{"formula": "WOCl3", "sg": "P42/mnm", "xc": "HSE06", "calculated band gap [eV]": 1.00}
{"formula": "NaLi2B2O4F", "sg": "Amm2", "xc": "r2SCAN", "V/N [A^3/atom]": 10.1}
{"formula": "cesium gold fluoride (CsAuF6)", "sg": "F-43m", "case": "anion: F", "xc": "r2SCAN", "hydrolysis reaction energy ΔE for HF generation [eV per H₂O]": -1.56}
{"formula": "cadmium nickel cobalt selenide (Cd4Ni3Co2Se9)", "sg": "C2", "xc": "r2SCAN", "formation energy per atom [eV atom⁻¹]": -0.45}